We ran r2SCAN meta-GGA on sodium on the cadmium sublattice at the Cd-core 30° Shockley partial dislocation in CdTe (cadmium telluride) [F-43m, #216] (Burgers vector 1/6⟨112⟩, line along ⟨110⟩, glide plane (111), core structure: glide set, unreconstructed, one defect per 18.5 Å of line) and found that its distance from Na to its nearest atom (at the core, charge -1) is 2.99 Å, its Löwdin charge of Na (at the core, charge -1) is 0.60 e, its distance of its best site from the core's centre (charge -1) is 0.4 Å and its excess Voronoi volume of its best site in the clean core (charge -1) is 15.4 %. When a single oxygen vacancy near the interface between (100)-oriented orthorhombic Hf<sub>0.5</sub>Zr<sub>0.5</sub>O<sub>2</sub> and the amorphous Al<sub>2</sub>O<sub>3</sub> beneath it (3.3 Å into orthorhombic Hf<sub>0.5</sub>Zr<sub>0.5</sub>O<sub>2</sub> from interface 1, site bonded to 1 Hf + 2 Zr) is calculated with r2SCAN meta-GGA (remark: one site in one model; shallow levels aren't counted), the stable charge with the Fermi level at the VBM of orthorhombic Hf0.5Zr0.5O2 is 2 e and the stable charge with the Fermi level at the CBM of orthorhombic Hf0.5Zr0.5O2 is -2 e. We ran RPBE//rev-vdW-DF2 on Al(CH<sub>3</sub>)<sub>3</sub> on Al/Rh-terminated RhAl(110) in the presence of preadsorbed PF<sub>3</sub> (3.0 × 10¹⁴ cm⁻²) (in-plane cell area 1.01 nm²) (remark: a rough estimate, and no saddle) and found that its energy to press the molecule through the layer, relative to the gas is 0.53 eV. When Nb on Zr's site next to a vacancy of O in monoclinic ZrO2 [P21/c] (in its lowest form at each charge) is calculated with r2SCAN meta-GGA (remark: not checked against measurements), the lowest principal value of the elastic dipole (positive if it expands the crystal) (charge +1, Fermi level at the valence band top) is -8.7 eV, the middle principal value of the elastic dipole (positive if it expands the crystal) (charge +1, Fermi level at the valence band top) is -7.5 eV and the highest principal value of the elastic dipole (positive if it expands the crystal) (charge +1, Fermi level at the valence band top) is -3.4 eV. When (CH₃)₂NNH₂(a) → N(CH₃)₂(a) + NH₂(a) on Rh(111) precovered with 7.9 × 10¹⁴ NH/cm² (lateral cell area: 1.01 nm²) is calculated with optB88-vdW//rev-vdW-DF2 (remark: the same calculation in rev-vdW-DF2 missed its lab check on clean surfaces' barriers; the layer rearranges into a higher form than its reference, and a lower one may exist), the activation barrier from the adsorbed reactant is 1.31 eV and the energy of the transition state relative to the gas-phase reactant is 0.56 eV. When the transformation of S(O)<sub>2</sub>(OH)(OOH) plus SiH<sub>3</sub>(GeH<sub>3</sub>) into H<sub>2</sub>SO<sub>4</sub> plus SiH<sub>2</sub>(OH)(GeH<sub>3</sub>) under aqueous conditions (non-ionized species at 1 mol·L⁻¹ in pure water, solvent not modeled explicitly) is calculated with LC-ωPBE-D3(BJ)/SMD//B3LYP-D4 (remark: checked against only a few measurements), the Gibbs energy of reaction at 25 °C is -433.4 kJ/mol. We ran harmonic transition-state theory on RPBE//rev-vdW-DF2 on SiH<sub>3</sub>SiH<sub>2</sub>SiH<sub>2</sub>* dissociation into SiH<sub>2</sub>SiH<sub>2</sub>* and SiH<sub>3</sub>* on the Co/Si-terminated CoSi<sub>2</sub>(110) surface (remark: the barrier may be far too high, as the path may not begin at the reactant's lowest pose; no saddle, as the path falls straight to the products) and found that its log10 of the backward rate constant in s⁻¹ (300 °C, per site at unit coverages) is 0.6. We ran rev-vdW-DF2 on the band of the bend of OH bonded to three Y (the lower in wavenumber of 2 such; 2 modes per cell) at the reacting site before the step O-H* + MoO2Cl2 → O-MoO2Cl* + HCl on Y<sub>2</sub>O<sub>3</sub>(111) (bixbyite, hydroxylated, 3.1 bridging OH/nm²) (in-plane cell area of 1.9 nm²) (remark: not checked against measurements) and found that its infrared intensity (per cell, field normal to the surface) is 2.1 km/mol.